{"compound": "glassy ZnO-GeO₂-WO₃-SnO₂ (21 mol% GeO₂, 14 mol% WO₃ and 6 mol% SnO₂, balance ZnO)", "method": "r2SCAN with HSE06's shift", "remark": "a learned potential made the glass", "computed Tauc-plot optical bandgap [eV]": 3.69, "refractive index at a wavelength of 633 nm": 1.939}
{"compound": "glassy As₅₀Te₃₂Sb₁₈", "method": "r2SCAN with HSE06's shift", "remark": "a learned potential made the glass; this method failed a lab check: Tauc gap, between like materials", "computed Tauc-plot optical bandgap [eV]": 0.572}
{"compound": "amorphous Ta oxide", "method": "r2SCAN with HSE06's shift", "remark": "a learned potential made the glass", "computed Tauc-plot optical bandgap [eV]": 4.64, "refractive index at a wavelength of 633 nm": 2.158}
{"compound": "glassy Si₄₀Se₃₂S₂₈", "method": "r2SCAN with HSE06's shift", "remark": "a learned potential made the glass; this method failed a lab check: Tauc gap, between like materials", "computed Tauc-plot optical bandgap [eV]": 2.71}
{"compound": "glassy La₂O₃-TiO₂ (40 mol% TiO₂, balance La₂O₃)", "method": "r2SCAN with HSE06's shift", "remark": "a learned potential made the glass", "computed Tauc-plot optical bandgap [eV]": 4.72, "refractive index at a wavelength of 633 nm": 2.105}
{"compound": "glassy Se₆₂S₂₇P₁₁", "method": "r2SCAN with HSE06's shift", "remark": "a learned potential made the glass; this method failed a lab check: Tauc gap, between like materials", "computed Tauc-plot optical bandgap [eV]": 1.72}
{"compound": "amorphous Sb25Ge10Se55Te10", "method": "r2SCAN with HSE06's shift", "remark": "a learned potential made the glass; this method failed a lab check: Tauc gap, between like materials", "computed Tauc-plot optical bandgap [eV]": 1.44}
{"compound": "glassy S₄₃Ge₂₅Se₂₄Si₈", "method": "r2SCAN with HSE06's shift", "remark": "a learned potential made the glass; this method failed a lab check: Tauc gap, between like materials", "computed Tauc-plot optical bandgap [eV]": 1.97}
{"compound": "glassy Ta₂O₅-TiO₂-HfO₂-ZrO₂ (29.3 mol% HfO₂, 27.4 mol% Ta₂O₅ and 6.4 mol% ZrO₂, balance TiO₂)", "method": "r2SCAN with HSE06's shift", "remark": "a learned potential made the glass", "computed Tauc-plot optical bandgap [eV]": 4.34, "refractive index at a wavelength of 633 nm": 2.182}
{"compound": "glassy In₂O₃-ZnO-GeO₂-WO₃ (27.2 mol% GeO₂, 23.7 mol% WO₃ and 18.3 mol% In₂O₃, balance ZnO)", "method": "r2SCAN with HSE06's shift", "remark": "a learned potential made the glass", "computed Tauc-plot optical bandgap [eV]": 3.73, "refractive index at a wavelength of 633 nm": 1.975}
{"compound": "glassy Te₈₅Ge₁₀As₅", "method": "r2SCAN with HSE06's shift", "remark": "a learned potential made the glass; this method failed a lab check: Tauc gap, between like materials", "computed Tauc-plot optical bandgap [eV]": 0.631}
{"compound": "glassy Bi₂O₃/Nb₂O₅-doped TiO₂ (6.8 mol% Bi₂O₃ and 6.8 mol% Nb₂O₅)", "method": "r2SCAN with HSE06's shift", "remark": "a learned potential made the glass", "computed Tauc-plot optical bandgap [eV]": 3.84, "refractive index at a wavelength of 633 nm": 2.424}
{"compound": "amorphous Si oxynitride with 40% N", "method": "r2SCAN with HSE06's shift", "remark": "a learned potential made the glass", "computed Tauc-plot optical bandgap [eV]": 5.34, "refractive index at a wavelength of 633 nm": 1.724}
{"compound": "glassy Te₄₇S₃₄Ge₁₉", "method": "r2SCAN with HSE06's shift", "remark": "a learned potential made the glass; this method failed a lab check: Tauc gap, between like materials", "computed Tauc-plot optical bandgap [eV]": 0.928}
{"compound": "amorphous Ge33Se67", "method": "r2SCAN with HSE06's shift", "remark": "a learned potential made the glass; this method failed a lab check: Tauc gap, between like materials", "computed Tauc-plot optical bandgap [eV]": 1.39}
{"compound": "glassy Ge₀.₁Sb₀.₅Te₀.₄", "method": "r2SCAN with HSE06's shift", "remark": "a learned potential made the glass; this method failed a lab check: Tauc gap, between like materials", "computed Tauc-plot optical bandgap [eV]": 0.357}